With rev-vdW-DF2, we obtain for MoReS3Se (P3m1) (+0.5% biaxial strain in the (0001) plane) a density of states within about 0.2 eV of the Fermi energy of 0.428 states/eV per atom.
Calculations on Se$_{5}$TaV (I4mm, tetragonal) (under 4 GPa) with DFT (r2SCAN) yield a density of states within about 0.2 eV of the Fermi energy of 0.581 states/eV per atom.
With DFT (PBEsol), we obtain for a nanosheet of MoReS$_{4}$ a density of states within about 0.2 eV of the Fermi energy of 0.549 states/eV per atom.
Calculations on Ni$_{3}$Ta (Pmmn, orthorhombic) with DFT-LDA yield a density of states within about 0.2 eV of the Fermi energy of 0.619 states/eV per atom.